DFT results

compound  symmetry  system  functional  remark  result  observed
K3Ta2BiO9  P-3m1  +0.75% biaxial strain in the (0001) plane  HISS  -  calculated energy band gap 4.13 eV  -
β-MnB  -  biaxially strained by +2% in the (100) plane, cell otherwise fixed  PBEsol+DMFT  -  largest local d moment surviving at long times in the paramagnet 1.418 Bohr magnetons; maximum instantaneous local moment of a d shell 2.335 Bohr magnetons; quasiparticle mass renormalisation 3.473  -
LaPd2Au  P4/mmm, No. 123  -  r²SCAN+D3(BJ)-ATM+SOC  -  ΔE_f -0.75 eV per atom  -
CdHg4SSeTe3  Cm, No. 8  -  r2SCAN meta-GGA  -  mean interatomic distance between cadmium and its 4 nearest neighbouring atoms 2.687 Å; mean interatomic distance between mercury and its 4 nearest neighbouring atoms 2.774 Å  -
ScInS3  P21/m  +1.5% uniaxial strain along [010], other dimensions held  GLLB-SC  -  calculated minimum direct energy gap 3.396 eV  -
KNa2MgH5  Immm  -  r²SCAN+D4  -  mean atomic volume 13.7 A^3/atom  -
Sn3Si3Ge2  Cm, No. 8  -  PBEsol+SOC  doubtful: it includes the strain energy of another functional's geometry  ΔE_f 0.13 eV per atom  -
Y2PdRh  P4/mmm, No. 123  -  r2SCAN meta-GGA  -  mean atomic volume 20.7 A^3/atom  -
In5NP3As  Imm2, No. 44  uniaxial [100] strain of -3%, laterally clamped  r²SCAN+D3(BJ)  -  calculated energy band gap 0.15 eV  -
β-cristobalite-type GeO2  I-42d  +3% biaxial strain in the (001) plane  r2SCAN meta-GGA  -  cell length a 5.210 Å; unit-cell edge length c 7.324 Å; D_calc 3.496 g/cm3; strain perpendicular to the (001) plane -2.788 %  unstrained GeO2 (tetragonal, P42/mnm): density 6.24 g/cm³
PdGa2S4  C2/m, No. 12  in the FeGa2S4 lattice  r²SCAN+rVV10  -  calculated energy band gap 0.00 eV  -
ZrRuZn2  P4/mmm, No. 123  -  GGA-PBEsol  -  incompressibility 151 GPa  -
Mg3ZnSe4  Amm2, No. 38  +1% biaxial strain parallel to (010)  GGA-PBEsol  -  static ε_r 7.8  -
Mg4Cu4As3P  I4mm, No. 107  -  GGA-PBEsol  -  ΔE_f -0.38 eV per atom  -
Au4TeSe  P4mm, No. 99  -  vdW-DF3-opt1  -  mean density of states in a window of roughly ±0.4 eV centred on E_F 0.065 states/eV per atom; arithmetic mean of the Voigt and Reuss shear moduli 13.88 GPa; E_Hill 36.53 GPa; elastic stiffness c11 83.66 GPa; elastic stiffness c12 29.97 GPa; elastic stiffness c13 19.21 GPa  -
HfPdAuIn  Imm2, No. 44  -  GGA-PBEsol  -  mean density of states in a window of roughly ±0.4 eV centred on E_F 0.415 states/eV per atom; maximum zone-centre phonon frequency ω_max of the modelled cell 155.9 cm-1  -
Fr2KYI6  Fm-3m, No. 225  -  LDA+SOC  -  calculated energy band gap 2.88 eV  -
CdZn3O4  P-4m2  -1% uniaxial strain along [001]  GGA-PBEsol  -  mean atomic volume 12.7 A^3/atom  -
In2Ga3Al2Sb7  R3m, No. 160  -  vdW-DF-C09  -  calculated energy band gap 0.00 eV  -
RbBr2  C2/m, No. 12  -  GGA-PBEsol  -  lowest optical-branch frequency at the BZ center (negative for an imaginary mode) 16.04 cm-1  -
Pb3Ge2S2Se3  R3m  -  r2SCAN meta-GGA  -  D_calc 6.849 g/cm3; average nearest-neighbor distance ⟨d_NN⟩ 2.810 Å; cell length a 4.127 Å; unit-cell edge length c 52.66 Å; Ge-site bond length averaged over the 6 nearest neighbours 2.859 Å  -
Hf2ZrVN4  P3m1, No. 156  in the Hf2ZrTaN4 lattice  mBEEF  -  mean density of states in a window of roughly ±0.2 eV centred on E_F 0.474 states/eV per atom  -
TiRh2Zn  P4/mmm  -  HSEsol  without LO-TO splitting  highest optical phonon frequency at Γ 313 cm-1  -
CaMgPH  R-3m  +1% biaxial strain in the (11-20) plane  HSE06 hybrid DFT  without LO-TO splitting  highest optical phonon frequency at Γ 1159 cm-1  -